DFT results

Ta2MoN3 (Pmc21) / HSE06 / near-Fermi-level density of states (DOS, window half-width ≈ 0.4 eV): 0.326 states/eV per atom
HfTi4Se8Te2 (P-3m1), zirconium substituting for titanium (site 1 of 2), 1 out of 12 / BEEF-vdW / near-Fermi-level density of states (DOS, window half-width ≈ 0.4 eV): 0.437 states/eV per atom
BaCu2Si (R-3m), neutral Si vacancy, 32-atom cell / HSE06 / near-Fermi-level density of states (DOS, window half-width ≈ 0.4 eV): 0.367 states/eV per atom
Sc2PSe (Pmmn) / SG4 / near-Fermi-level density of states (DOS, window half-width ≈ 0.4 eV): 0.377 states/eV per atom
Si6C5Ge (Pm), boron substituting for carbon (site 3 of 5), 1 out of 10 / SG4 / near-Fermi-level density of states (DOS, window half-width ≈ 0.4 eV): 0.059 states/eV per atom
Sr6ZnIn (C2/m), hafnium substituting for strontium (12-fold site), 1 out of 24 / BEEF-vdW / near-Fermi-level density of states (DOS, window half-width ≈ 0.4 eV): 1.056 states/eV per atom
TaFePt2 (P4/mmm), Mo substituting for Fe, 1 in 8 / r²SCAN / near-Fermi-level density of states (DOS, window half-width ≈ 0.4 eV): 0.512 states/eV per atom / spin polarization P close to the Fermi level: -21.63 % / cell spin magnetic moment: 10.56 μ_B / maximum site-projected spin moment: 2.247 μ_B
Ca2AuGa (P4/mmm) / r²SCAN / near-Fermi-level density of states (DOS, window half-width ≈ 0.4 eV): 0.542 states/eV per atom
MgTiCu4In2 (P4/mmm), platinum substituting for copper, 1 out of 16 / r2SCAN+SOC / near-Fermi-level density of states (DOS, window half-width ≈ 0.4 eV): 0.338 states/eV per atom
ScHfPd4Ga2 (P-6m2), zirconium substituting for hafnium, 1 out of 4 / r²SCAN / near-Fermi-level density of states (DOS, window half-width ≈ 0.4 eV): 0.516 states/eV per atom
Pt2CuZn (P4/mmm), Al substituting for Zn, 1 in 8 / r²SCAN (remark: doubtful: the average over energy may be far from the value at the Fermi level itself, and can even change the other way) / near-Fermi-level density of states (DOS, window half-width ≈ 0.4 eV): 0.472 states/eV per atom
Ti8Al2CN5 (P-3m1), gallium substituting for aluminum, with 16.7% gallium / r²SCAN / near-Fermi-level density of states (DOS, window half-width ≈ 0.4 eV): 0.325 states/eV per atom
Zr3Au2In (P4/mmm) / vdW-DF3-opt2 / near-Fermi-level density of states (DOS, window half-width ≈ 0.4 eV): 0.919 states/eV per atom
Ta4AlC3 MAX phase, magnesium substituting for tantalum (6-fold site), with 12.5% magnesium / EV93 / near-Fermi-level density of states (DOS, window half-width ≈ 0.4 eV): 0.255 states/eV per atom
vanadium aluminium carbide MAX phase, antimony substituting for aluminum, 1 out of 8 / rev-vdW-DF2 / near-Fermi-level density of states (DOS, window half-width ≈ 0.4 eV): 0.596 states/eV per atom
TiPdGe (P-62m), Nb substituting for Pd, 16.7% Nb / TASK / near-Fermi-level density of states (DOS, window half-width ≈ 0.4 eV): 0.534 states/eV per atom
V5Cu (C2/m) / PBEsol / near-Fermi-level density of states (DOS, window half-width ≈ 0.4 eV): 1.191 states/eV per atom
MoNi9Ga2 (P4/mmm), neutral nickel vacancy (site 1 of 4), 48 atoms per supercell / PBEsol / near-Fermi-level density of states (DOS, window half-width ≈ 0.4 eV): 0.744 states/eV per atom
Sn2Te (P21/m) / rVV10 / near-Fermi-level density of states (DOS, window half-width ≈ 0.4 eV): 0.221 states/eV per atom / Hill shear modulus: 13.07 GPa / isotropic Young's modulus in the Voigt–Reuss–Hill (VRH) scheme: 34.11 GPa / Voigt-Reuss-Hill Poisson ratio ν_VRH: 0.304
ZrCoSi2 (Immm), V substituting for Zr (14-fold site), 1 in 8 / HSE06 / near-Fermi-level density of states (DOS, window half-width ≈ 0.4 eV): 0.264 states/eV per atom / spin polarization P close to the Fermi level: -0.92 % / cell spin magnetic moment: 2.278 μ_B / maximum site-projected spin moment: 2.502 μ_B
La2Pt4GeSi3 (P-4m2), neutral N interstitial, 30-atom cell / PBEsol / near-Fermi-level density of states (DOS, window half-width ≈ 0.4 eV): 0.419 states/eV per atom
TaPt2Ni (F222) / N12 / near-Fermi-level density of states (DOS, window half-width ≈ 0.4 eV): 0.477 states/eV per atom
ScNi4Ga (Cmmm), neutral Ga-on-Sc antisite, 36-atom cell / HSE06 / near-Fermi-level density of states (DOS, window half-width ≈ 0.4 eV): 0.413 states/eV per atom
LaY2Ga6 (P-31m), Ge substituting for Ga, 1 in 18 / r2SCAN+SOC / near-Fermi-level density of states (DOS, window half-width ≈ 0.4 eV): 0.374 states/eV per atom
NiAu3As8 (R-3) / SCAN+rVV10 / near-Fermi-level density of states (DOS, window half-width ≈ 0.4 eV): 0.401 states/eV per atom
Sn3Si5C6Ge2 (P1), phosphorus substituting for carbon (site 4 of 6), 1 out of 12 / optB86b-vdW (remark: doubtful: the cells may differ in a second way, such as a distortion that only some of them made, so their differences needn't come from the stated change) / near-Fermi-level density of states (DOS, window half-width ≈ 0.4 eV): 0.185 states/eV per atom
Ti3Cu4Ge2 (P31m) / BEEF-vdW / near-Fermi-level density of states (DOS, window half-width ≈ 0.4 eV): 0.563 states/eV per atom
Ca3Pd4Al4 (I-42m), neutral Al vacancy, 33-atom cell / r²SCAN / near-Fermi-level density of states (DOS, window half-width ≈ 0.4 eV): 0.447 states/eV per atom
In2Al2N3P (P3m1), neutral P-on-In antisite (4-fold site), 32-atom cell / OFR2 / near-Fermi-level density of states (DOS, window half-width ≈ 0.4 eV): 0.077 states/eV per atom
RuCoGaGe (F-43m), tin substituting for gallium, 1 out of 8 / HSE06 / near-Fermi-level density of states (DOS, window half-width ≈ 0.4 eV): 0.395 states/eV per atom
Zr5Te6 (P-3m1), Mo substituting for Zr (site 2 of 4), 1 in 15 / SG4 / near-Fermi-level density of states (DOS, window half-width ≈ 0.4 eV): 0.635 states/eV per atom
HfZrGe2 (R-3m), neutral zirconium vacancy, 28 atoms per supercell / PBEsol / near-Fermi-level density of states (DOS, window half-width ≈ 0.4 eV): 0.371 states/eV per atom